Simulation summary

tetragonal Sr3Nb2SnO9 (P4/mmm) was studied in DFT-PBE, where its formation energy equals -2.6 eV atom⁻¹. Within PET-OMAD-S (machine-learned potential), orthorhombic Y2BAlN4 (Pmm2) is found to have a formation energy of -0.9 eV atom⁻¹. Within revTPSS, tetragonal TaVO5 (I4mm) (remark: doubtful: it includes the strain energy of another functional's geometry) is found to have a formation energy of -2.3 eV atom⁻¹. monoclinic Sc3InGaN5 (Cm) was studied in PET-OMat-S (machine-learned potential), where its formation energy equals -1.1 eV atom⁻¹. tetragonal LaScAl2O6 (P4/mmm) was studied in SevenNet-l3i5 (machine-learned potential), where its formation energy equals -3.1 eV atom⁻¹. monoclinic CoIr3Si4 (Pm) was studied in DFT-PBEsol, where its formation energy equals -0.7 eV atom⁻¹. Within DFT-PBE, cubic FeGa4 (Im-3m) (remark: doubtful) is found to have a formation energy of -0.1 eV atom⁻¹. trigonal AuCrSe2 (P-3m1) was studied in MACE-MPA-0 (machine-learned potential), where its formation energy equals -0.1 eV atom⁻¹. Within DFT (LDA), rhombohedral Hg2AsI (R3m) is found to have a formation energy of -0.2 eV atom⁻¹. Within MACE-MPA-0 (machine-learned potential), tetragonal RuMo4 (I4/mmm) is found to have a formation energy of 0.2 eV atom⁻¹. cubic Gd3Ru2Ga (Fd-3m) was studied in PBE+U, where its formation energy equals -0.3 eV atom⁻¹. orthorhombic ScVB4 (Pmmm) was studied in DFT-PBE, where its formation energy equals -0.8 eV atom⁻¹.